{"formula": "Co (cobalt metal)", "sg": "Fm3̄m, cubic", "case": "ferromagnetic", "experiment": "saturation moment per atom = 1.74 μB (fcc, saturation magnetization)", "xc": "r2SCAN on rescaled RPBE geometries", "remark": "this functional tends to overestimate metals' moments", "net magnetic moment [μB per atom]": 1.88}
{"formula": "Fe", "sg": "Im-3m", "case": "ferromagnetic", "experiment": "saturation moment per atom = 2.217 μB", "xc": "r2SCAN on rescaled RPBE geometries", "remark": "this functional tends to overestimate metals' moments", "net magnetic moment [μB per atom]": 2.71}
{"formula": "Ni (nickel)", "sg": "Fm3̄m, cubic", "case": "ferromagnetic", "experiment": "saturation moment per atom = 0.616 μB (near 0 K)", "xc": "r2SCAN on rescaled RPBE geometries", "remark": "this functional tends to overestimate metals' moments", "net magnetic moment [μB per atom]": 0.73}